Computed values

zinc-blende InP, P vacancy neighboring a Se substitutional on P, q = +1, S = 1/2, approximately C1 symmetry / DFT-HSE06 (remark: this charge is never the stable one) / net spin on all the In atoms 0.66 electrons / net spin on all the P atoms 0.32 electrons / net spin on all the Se atoms 0.02 electrons
bixbyite In₂O₃ (Ia-3, cubic), native O interstitial neighboring a Sn substitutional on In, q = 0, S = 1/2, 6-fold coordinated In site with a mean O–In distance of 2.19 Å, approximate C1 symmetry / PBEsol on HSE06 geometries (remark: this charge is never the stable one) / net spin on all the In atoms 0.00 electrons / net spin on all the O atoms 1.00 electrons / net spin on all the Sn atoms -0.01 electrons